DFT results

| Formula | Space group | Theory | Result |
|---|---|---|---|
| tetragonal La2Au2Bi | P4/mbm | r2SCAN+rVV10 | La 5d PDOS at E_F (states/eV/La atom) 0.60; La 4f PDOS at E_F (states/eV/La atom) 0.084; Au 5d PDOS at E_F (states/eV/Au atom) 0.033; Bi 6s PDOS at E_F (states/eV/Bi atom) 0.041; Bi 6p PDOS at E_F (states/eV/Bi atom) 0.20 |
| LiCo5S8 | F-43m | DFT-r2SCAN | Co 3d PDOS at E_F (states/eV/Co atom) 0.45; S 3p PDOS at E_F (states/eV/S atom) 0.35 |
| tetragonal Sc3Au5 | P4/mmm | DFT-r2SCAN | Sc 3d PDOS at E_F (states/eV/Sc atom) 0.65; Au 5d PDOS at E_F (states/eV/Au atom) 0.050 |
| orthorhombic La2Mg4PdCu | Amm2 | DFT-r2SCAN | La 5d PDOS at E_F (states/eV/La atom) 1.06; La 4f PDOS at E_F (states/eV/La atom) 0.085; Pd 4d PDOS at E_F (states/eV/Pd atom) 0.088; Cu 3d PDOS at E_F (states/eV/Cu atom) 0.045 |
| monoclinic HfNb5C6 | C2/m | DFT-r2SCAN | Hf 5d PDOS at E_F (states/eV/Hf atom) 0.23; Nb 4d PDOS at E_F (states/eV/Nb atom) 0.52; C 2p PDOS at E_F (states/eV/C atom) 0.17 |
| D019 WCo3 | - | DFT-r2SCAN | W 5d PDOS at E_F (states/eV/W atom) 0.34; Co 3d PDOS at E_F (states/eV/Co atom) 0.70 |
| hexagonal Zr2CrAl3 | P6_3/mmc | DFT-r2SCAN | Zr 4d PDOS at E_F (states/eV/Zr atom) 0.80; Cr 3d PDOS at E_F (states/eV/Cr atom) 0.75; Al 3p PDOS at E_F (states/eV/Al atom) 0.17 |
| orthorhombic CuNiS2 | Pmn2_1 | DFT-r2SCAN | Cu 3d PDOS at E_F (states/eV/Cu atom) 0.20; Ni 3d PDOS at E_F (states/eV/Ni atom) 0.60; S 3p PDOS at E_F (states/eV/S atom) 0.28 |
| orthorhombic Ba3Al2SnGe | Imm2 | DFT-r2SCAN | Ba 5d PDOS at E_F (states/eV/Ba atom) 0.51; Al 3p PDOS at E_F (states/eV/Al atom) 0.25; Sn 5s PDOS at E_F (states/eV/Sn atom) 0.006; Sn 5p PDOS at E_F (states/eV/Sn atom) 0.14; Ge 4s PDOS at E_F (states/eV/Ge atom) 0.008; Ge 4p PDOS at E_F (states/eV/Ge atom) 0.14 |
| tetragonal Mg3Pt12Bi | P4/mmm | DFT-r2SCAN | Pt 5d PDOS at E_F (states/eV/Pt atom) 0.81; Bi 6s PDOS at E_F (states/eV/Bi atom) 0.015; Bi 6p PDOS at E_F (states/eV/Bi atom) 0.15 |
| Ti4BC2 | Cmcm | DFT-r2SCAN | Ti 3d PDOS at E_F (states/eV/Ti atom) 0.78; B 2p PDOS at E_F (states/eV/B atom) 0.22; C 2p PDOS at E_F (states/eV/C atom) 0.078 |
| tetragonal TaNb2Al2 | P4/mbm | DFT-r2SCAN | Ta 5d PDOS at E_F (states/eV/Ta atom) 0.41; Nb 4d PDOS at E_F (states/eV/Nb atom) 0.51; Al 3p PDOS at E_F (states/eV/Al atom) 0.062 |
| tetragonal ZrTiAgAu | P4mm | DFT-r2SCAN | Zr 4d PDOS at E_F (states/eV/Zr atom) 0.62; Ti 3d PDOS at E_F (states/eV/Ti atom) 0.92; Ag 4d PDOS at E_F (states/eV/Ag atom) 0.038; Au 5d PDOS at E_F (states/eV/Au atom) 0.048 |
| orthorhombic ordered Hf0.25Ti0.75In | Pmma | DFT-r2SCAN | Hf 5d PDOS at E_F (states/eV/Hf atom) 0.86; Ti 3d PDOS at E_F (states/eV/Ti atom) 1.02; In 5s PDOS at E_F (states/eV/In atom) 0.015; In 5p PDOS at E_F (states/eV/In atom) 0.15 |
| HfTiMn2 | P4/mmm | DFT-r2SCAN | Hf 5d PDOS at E_F (states/eV/Hf atom) 0.79; Ti 3d PDOS at E_F (states/eV/Ti atom) 1.23; Mn 3d PDOS at E_F (states/eV/Mn atom) 1.11 |
| hexagonal SrCuGe | P-6m2 | DFT-r2SCAN | Sr 4d PDOS at E_F (states/eV/Sr atom) 0.44; Cu 3d PDOS at E_F (states/eV/Cu atom) 0.20; Ge 4s PDOS at E_F (states/eV/Ge atom) 0.021; Ge 4p PDOS at E_F (states/eV/Ge atom) 0.99 |